DFT results

compound; symmetry; system; functional; remark; result
monoclinic HfO2; P21/c; iridium at an interstitial site, charge 0, spin 1/2, about C1 symmetry, nucleus: O with 1 Ir at 2.07 Å and 3 Hf at 2.15 to 2.20 Å, 2.07 Å from the atom with the most spin; DD-PBE0 on HSE06 geometries; this charge is never the stable one; "¹⁷O isotropic hyperfine coupling constant -8.61 MHz; uniaxial hyperfine constant b of the oxygen-17 nucleus (A∥ = a + 2b) -1.05 MHz; oxygen-17 quadrupole coupling constant (QCC) -4.84 MHz; ∫(ρ↑ − ρ↓) dV over the atom's Voronoi cell 0.006 electrons"
α-quartz SiO2; P3221; substitutional aluminum impurity at the silicon site paired with a substitutional zirconium impurity at the silicon site, charge 0, C1 symmetry, local vibrational mode: the only one, mostly of atoms other than the defect's Al, in a phonon gap; r²SCAN; its lab check passed, but had no case like this; "vibrational frequency in the harmonic approximation 1002 cm⁻¹; ¹⁸O-labelled mode wavenumber in the harmonic approximation (label replacing one ¹⁶O at 1.75 Å from the Al of the defect) 965 cm⁻¹"